ωB97X-D3(BJ) gives gaseous TaF4(OH)⁺ (doublet, cation of: tetrafluoro(hydroxo)tantalum) a max. bond angle F-Ta-O of 176 degrees.